Calculated properties

| crystal | case | functional | remark | log10 uptake-rate ratio, Ru(0001) over ZrO₂, at 150 °C (lower bound) | upper end of the range of log10(rate on Ru(0001) / rate on ZrO₂) for uptake at 150 °C |
|---|---|---|---|---|---|
| bare Ru(0001) versus hydroxylated monoclinic ZrO₂(1̄11), with 4.5 bridging OH per nm² | initial uptake of tricarbonyl(trimethylenemethane)ruthenium after the inhibitor (dimethylamino)trimethylsilane (100 Pa; a layer with a one-molecule gap in each cell wherever it stays), p_precursor = 10 Pa | transition-state theory on rev-vdW-DF2//r2SCAN+rVV10 (no better than guessing on published processes) | this method missed its lab check on sticking probabilities; first steps on ideal surfaces, not a film's selectivity; the limits are for a further step that takes 1 s or no time; this approach missed its lab check on selectivity; uptake on Ru(0001) may be too high | 13.5 | 20.9 |